DFT results

RbSrUCl₆ [P-31c] | r2SCAN+U | atomic volume 36.7 Å^3/atom
MnCoIr2 [I-4m2] | r2SCAN | atomic volume 13.2 Å^3/atom
C₁₇H₁₅CdNO₆ [C2/c] | r2SCAN+rVV10 | atomic volume 9.4 Å^3/atom
LaPt2Cu [R-3m] | r2SCAN | atomic volume 20.2 Å^3/atom
Ca3Ti2O7 [Imm2] | r2SCAN | atomic volume 12.1 Å^3/atom
ordered W₀.₅Mo₀.₅Ni₃ [Pmm2] | r2SCAN | atomic volume 11.6 Å^3/atom
Li₂MnI₄ [I-42m] | r2SCAN+U+rVV10 | atomic volume 35.2 Å^3/atom
FeNb₄C₂S₄ [P2/m] | r2SCAN | atomic volume 15.0 Å^3/atom
Ti₁₁Co₄Pt₉ [P2/m] | r2SCAN | atomic volume 14.5 Å^3/atom
ZrIrSi [Pnma] | r2SCAN | atomic volume 16.0 Å^3/atom
MnMoN₂ [Pbcm] | r2SCAN | atomic volume 10.0 Å^3/atom
MoPt₆Ga [P4/mmm] | r2SCAN | atomic volume 15.2 Å^3/atom
Hf₂ZrRh₃ [P-3m1] | r2SCAN | atomic volume 17.5 Å^3/atom
FrMnAs [P4/nmm] | r2SCAN+rVV10 | atomic volume 29.8 Å^3/atom
Ca₂Rh₄InAs₃ [P-4m2] | r2SCAN | atomic volume 18.4 Å^3/atom
Cu2Au3 [C2/m] | r2SCAN | atomic volume 15.2 Å^3/atom
Ir₄PtAl₅ [P4/mmm] | r2SCAN | atomic volume 13.7 Å^3/atom
Hf₇Bi [I4/mmm] | r2SCAN | atomic volume 22.6 Å^3/atom
FeRh₄Zn₂Sn [P4/mmm] | r2SCAN | atomic volume 14.1 Å^3/atom
Rb₃ScBi₂ [Ibam] | r2SCAN+rVV10 | atomic volume 44.7 Å^3/atom
Ca₂AgAuBi₂ [Pm] | r2SCAN+rVV10 | atomic volume 27.1 Å^3/atom
AgGaO(SO₄) [C2/c] | r2SCAN | atomic volume 11.7 Å^3/atom
Ca₃InN₃ [P2₁/c] | r2SCAN | atomic volume 16.6 Å^3/atom
Sr2Ca2Mg [I4/mmm] | r2SCAN | atomic volume 43.4 Å^3/atom